First-principles data

- UTiO$_4$ (space group P2/c, no. 13): r2SCAN meta-GGA mean atomic volume 12.1 Å³ per atom
- Ba2CoFeO6 (space group Cc): r2SCAN+U mean atomic volume 13.0 Å³ per atom
- TlAgSr2O4 (space group Cmmm): r2SCAN meta-GGA mean atomic volume 15.7 Å³ per atom
- KBa2O (space group Cmme): DFT (PBE) mean atomic volume 54.9 Å³ per atom